Computed values

Calculations on PbRuO$_3$ [I4/mcm, tetragonal] with DFT (PBEsol) yield a volume of 12 Å³/atom.

Calculations on a neutral Ga-site vacancy (V$_{Ga}$) in MAX-phase Mo$_2$GaC (32-atom simulation cell) with r2SCAN meta-GGA yield a mean outward shift of the defect site's first shell of neighbours of 0.003 Å and a largest shift of a host atom of 0.045 Å.

With r2SCAN meta-GGA, we obtain for a (100) thin film of CaBGeP (approximately 8 Å thick, indexed in the unit cell of the ordered structure) a work function of 3.7 eV.

With DFT (PBE), we obtain for neutral Zr on the Ge site (Zr$_{Ge}$) (site 2 of 2) in HfZrGe$_2$O$_8$ [I-4m2, tetragonal] (36 atoms per supercell, pure elements as reference) (remark: doubtful: it includes the strain energy of another functional's geometry) a defect formation energy of -2.9 eV.

With DFT (PBE), we obtain for neutral Ti on the Pb site (Ti$_{Pb}$) in PbTiO$_2$S [P4mm, tetragonal] (30-atom simulation cell) a mean outward shift of the defect site's first shell of neighbours of -0.122 Å and a largest shift of a host atom of 0.148 Å.

Calculations on a (010)-oriented NbW surface [Cmme, orthorhombic] (film thickness 6.9 Å) with DFT (PBEsol) yield a work function of 4.8 eV.

Calculations on a (10-10)-oriented Pb$_6$S$_5$Se surface [P-3m1, trigonal] (film thickness 7.4 Å) with DFT (PBE) yield an ionization energy of 5.1 eV.

Calculations on ordered Sc$_{0.75}$Al$_{0.25}$N [P-43m, cubic] with DFT (PBE) yield a highest zone-centre vibration of the computed cell of 615.4 cm⁻¹ and an energy of mixing from AlN and ScN in the F-43m structure of 74.37 meV/atom.